compound & space group & system & functional & Ta magnetic moment [μ_B] & Ω_rel [Å3] & nearest Ta–C separation [angstrom] & nearest Ta–Al separation [angstrom] \\
\hline
V₂AlC & P6₃/mmc, no. 194 & added Ta atom, kick-out configuration on an V site & r²SCAN & 0 & 20.5 & 2.11 & 2.74 \\